{"formula": "Al4GaAu3La2", "sg": "P-4m2", "xc": "r2SCAN meta-GGA", "electrons per atom (filled shells, Ga 4s)": 1.1, "band centre from the Fermi level (filled shells, Ga 4s) [eV]": -6.68, "electrons per atom (filled shells, Ga 4p)": 2.3, "band centre from the Fermi level (filled shells, Ga 4p) [eV]": -3.21, "electrons per atom (filled shells, Al 3p)": 2.2, "band centre from the Fermi level (filled shells, Al 3p) [eV]": -3.06}
{"formula": "MoO2Cl2·H2O", "sg": "Pmn21", "xc": "r2SCAN+rVV10", "electrons per atom (filled shells, Mo 4d)": 3.5, "band centre from the valence band top (filled shells, Mo 4d) [eV]": -3.59, "electrons per atom (filled shells, O 2p)": 4.7, "band centre from the valence band top (filled shells, O 2p) [eV]": -2.82, "electrons per atom (filled shells, H 1s)": 0.3, "band centre from the valence band top (filled shells, H 1s) [eV]": -6.63}
{"formula": "La3Zn2Sb3O14", "sg": "R-3m", "xc": "r2SCAN meta-GGA", "electrons per atom (filled shells, La 5d)": 1.1, "band centre from the valence band top (filled shells, La 5d) [eV]": -2.48, "electrons per atom (filled shells, La 4f)": 0.2, "band centre from the valence band top (filled shells, La 4f) [eV]": -1.48, "electrons per atom (filled shells, Zn 3d)": 9.9, "band centre from the valence band top (filled shells, Zn 3d) [eV]": -4.32}
{"formula": "C12H8N2O4S3", "sg": "P-1", "xc": "r2SCAN+rVV10", "electrons per atom (filled shells, N 2p)": 1.8, "band centre from the valence band top (filled shells, N 2p) [eV]": -8.06, "electrons per atom (filled shells, S 3p)": 3.8, "band centre from the valence band top (filled shells, S 3p) [eV]": -2.82}
{"formula": "WHo3B7", "sg": "Cmcm", "xc": "r2SCAN meta-GGA", "electrons per atom (filled shells, Ho 5d)": 2.1, "band centre from the Fermi level (filled shells, Ho 5d) [eV]": -3.16, "electrons per atom (filled shells, W 5d)": 4.7, "band centre from the Fermi level (filled shells, W 5d) [eV]": -3.56, "electrons per atom (filled shells, B 2p)": 2.5, "band centre from the Fermi level (filled shells, B 2p) [eV]": -3.85}
{"formula": "YBiCu2O2S2", "sg": "P4mm", "xc": "r2SCAN meta-GGA", "electrons per atom (filled shells, Y 4d)": 1.3, "band centre from the valence band top (filled shells, Y 4d) [eV]": -4.43, "electrons per atom (filled shells, Bi 6s)": 1.8, "band centre from the valence band top (filled shells, Bi 6s) [eV]": -9.80, "electrons per atom (filled shells, Bi 6p)": 1.4, "band centre from the valence band top (filled shells, Bi 6p) [eV]": -5.17}
{"formula": "SnZn5Y6", "sg": "Cmmm", "xc": "r2SCAN meta-GGA", "electrons per atom (filled shells, Y 4d)": 2.4, "band centre from the Fermi level (filled shells, Y 4d) [eV]": -1.77, "electrons per atom (filled shells, Zn 3d)": 9.9, "band centre from the Fermi level (filled shells, Zn 3d) [eV]": -7.18, "electrons per atom (filled shells, Sn 5s)": 1.4, "band centre from the Fermi level (filled shells, Sn 5s) [eV]": -7.78}
{"formula": "Na3FeS3", "sg": "P21/c", "xc": "r2SCAN meta-GGA", "electrons per atom (filled shells, Fe 3d)": 6.3, "band centre from the valence band top (filled shells, Fe 3d) [eV]": -3.63, "electrons per atom (filled shells, S 3p)": 5.1, "band centre from the valence band top (filled shells, S 3p) [eV]": -1.87}
{"formula": "C11H14N2OS", "sg": "P-1", "xc": "r2SCAN+rVV10", "electrons per atom (filled shells, C 2p)": 2.7, "band centre from the valence band top (filled shells, C 2p) [eV]": -4.75, "electrons per atom (filled shells, H 1s)": 0.6, "band centre from the valence band top (filled shells, H 1s) [eV]": -5.32, "electrons per atom (filled shells, O 2p)": 4.6, "band centre from the valence band top (filled shells, O 2p) [eV]": -3.72}
{"formula": "CuScSnSe3", "sg": "P21/m", "xc": "r2SCAN meta-GGA", "electrons per atom (filled shells, Cu 3d)": 9.7, "band centre from the valence band top (filled shells, Cu 3d) [eV]": -2.21, "electrons per atom (filled shells, Sc 3d)": 1.7, "electrons per atom (filled shells, Sn 5s)": 1.9, "band centre from the valence band top (filled shells, Sn 5s) [eV]": -5.97, "electrons per atom (filled shells, Sn 5p)": 1.7}
{"formula": "IrNpCu2O8", "sg": "Cmmm", "xc": "r2SCAN+U", "electrons per atom (filled shells, Cu 3d)": 9.1, "band centre from the valence band top (filled shells, Cu 3d) [eV]": -3.85, "electrons per atom (filled shells, Np 6d)": 1.6, "band centre from the valence band top (filled shells, Np 6d) [eV]": -4.70, "electrons per atom (filled shells, Np 5f)": 3.7, "band centre from the valence band top (filled shells, Np 5f) [eV]": -1.99}
{"formula": "Au4LaSr3", "sg": "Im-3m", "xc": "r2SCAN meta-GGA", "electrons per atom (filled shells, La 5d)": 2.6, "band centre from the Fermi level (filled shells, La 5d) [eV]": -2.17, "electrons per atom (filled shells, La 4f)": 0.2, "band centre from the Fermi level (filled shells, La 4f) [eV]": -2.18, "electrons per atom (filled shells, Au 5d)": 9.8, "band centre from the Fermi level (filled shells, Au 5d) [eV]": -4.68}
{"formula": "C4H8Cl4O2Re", "sg": "C2/c", "xc": "r2SCAN+rVV10", "electrons per atom (filled shells, O 2p)": 4.4, "band centre from the valence band top (filled shells, O 2p) [eV]": -4.57, "electrons per atom (filled shells, Cl 3p)": 5.3, "band centre from the valence band top (filled shells, Cl 3p) [eV]": -2.39}
{"formula": "Zn2Co2La", "sg": "C2/m", "xc": "r2SCAN meta-GGA", "electrons per atom (filled shells, La 5d)": 2.6, "band centre from the Fermi level (filled shells, La 5d) [eV]": -2.41, "electrons per atom (filled shells, La 4f)": 0.2, "band centre from the Fermi level (filled shells, La 4f) [eV]": -1.64, "electrons per atom (filled shells, Co 3d)": 7.9, "band centre from the Fermi level (filled shells, Co 3d) [eV]": -2.23}
{"formula": "TiCoZn2", "sg": "Pmmn", "xc": "r2SCAN meta-GGA", "electrons per atom (filled shells, Ti 3d)": 3.2, "band centre from the Fermi level (filled shells, Ti 3d) [eV]": -1.84, "electrons per atom (filled shells, Co 3d)": 8.0, "band centre from the Fermi level (filled shells, Co 3d) [eV]": -2.02, "electrons per atom (filled shells, Zn 3d)": 9.9, "band centre from the Fermi level (filled shells, Zn 3d) [eV]": -7.54}
{"formula": "Sc(OH)Br2·5H2O", "sg": "P-1", "xc": "r2SCAN+rVV10", "electrons per atom (filled shells, Br 4p)": 5.6, "band centre from the valence band top (filled shells, Br 4p) [eV]": -0.84}